We ran transition-state theory on rev-vdW-DF2//r2SCAN+rVV10 (no better than guessing on published processes) on the initial uptake of MoCl5 after the inhibitor trimethoxy(phenyl)silane (100 Pa; a full layer wherever it stays) on bare Mo(110) against amorphous Si3N4 having 4.3 NH2 and 4.3 NH sites per nm² (partial pressure of the precursor: 10 Pa) (remark: this method missed its lab check on sticking probabilities; first steps on ideal surfaces, not a film's selectivity; one patch of a glass that a learned potential made; the limits are for a further step that takes 1 s or no time; the slab has a lower form; this approach missed its lab check on selectivity; uptake on Mo(110) may be too high; uptake on Si3N4 may be too high) and found that its lower limit of log10 of the uptake-rate ratio Mo(110)/Si3N4 at 550 °C is 0.4 and its upper bound on log10 of the uptake-rate ratio, Mo(110) to Si3N4, at 550 °C is 1.4.